r2SCAN+rVV10 gives SiH2Cl2 adsorbed on bare NiSi(010), in the setting Pnma, whose b is the shortest axis (coverage 0.89 per nm², intact) (remark: the thin slab distorts; the surface is metastable, as it has a lower form; at best metastable, as a reacted form is lower in r2SCAN+rVV10) a net Bader charge of the adsorbate of -0.92 e and a Δφ upon adsorption of 0.08 eV.

r2SCAN+rVV10//rev-vdW-DF2 gives the surface reaction MoCl4(ads) + Al(ads) → MoCl3(ads) + AlCl(ads) on Mo(110) (remark: the same calculation in rev-vdW-DF2 missed its lab check; the saddle is only one stage's, and another may be higher; DFT didn't follow the whole path) an activation energy relative to the separately adsorbed reactants of 0.68 eV.